First-principles data

Pb2STe [R-3m, #166] / DD-r²SCANH / computed band gap: 0.9 eV
CaClI [C2/m], at 1 GPa / HSE06+D3 / computed smallest direct gap: 5.279 eV
O3SnSr [Imma, #74], shear strain of +2.25% between the [010] and [100] directions / GGA-PBEsol / static dielectric constant: 20 [experiment: unstrained O3SnSr (perovskite, Pnma): static permittivity 18 (ceramic, 293 K, at 1 MHz)]
Al3As6B2Ga [P3m1, #156] / GGA-PBEsol / computed smallest direct gap: 0.176 eV
AlInPSb [Cm, #8] / HISS / computed band gap: 1.6 eV
NaTaOCl4 [C2] / HSE06+D3(BJ) / volume: 22 Å³/atom
CsLiPtF6 [P312] / PET-OMAD-S (machine-learned potential) / lowest optical phonon at the zone centre (negative if imaginary): 47.33 cm⁻¹
AuCa4Cu3Ga2 [Cm, #8], (001) biaxial strain, ε = +1% / HSE06 / volume: 22 Å³/atom